First-principles data

- Ge<sub>2</sub>Y<sub>2</sub>Te<sub>5</sub> (P-3m1, trigonal): rVV10 average volume per atom 32.2 Å³/atom
- SrZrC<sub>4</sub> (C2/m, monoclinic): GGA-PBEsol average volume per atom 13.7 Å³/atom
- Na2PtVO4 (C2/m): GGA-PBE theoretical E<sub>g</sub> 0.00 eV
- TaGe (F-43m, cubic): SevenNet-0 (machine-learned potential) average volume per atom 24.4 Å³/atom